Formula  Symmetry  Method  Result
In$_{3}$CdY$_{4}$  P4/mmm  r2SCAN meta-GGA  total magnetic moment per atom 0.0 μB/atom
La3AsS6  Cmc21  Boltzmann equation in r2SCAN+rVV10  proportion of κ$_{L}$ due to wave-like phonon tunnelling at 300 K (Boltzmann equation, r2SCAN) 15.24 %; lattice thermal conductivity anisotropy ratio κ$_{max}$/κ$_{min}$ at 300 K (BTE, r2SCAN) 1.06; lattice thermal conductivity along the least conductive direction at 300 K (BTE, r2SCAN) 1.27 W/(m K); mean relative phonon linewidth at 300 K (BTE, r2SCAN) 2.84 %; average lattice thermal conductivity at 300 K (r2SCAN+rVV10) 1.31 W/(m K)
Ca4Ti3O10  Pbca  r2SCAN+U+rVV10  total magnetic moment per atom 0.0 μB/atom
NaAg8Al4  I4/mmm  r2SCAN meta-GGA  formation enthalpy -0.1 eV/atom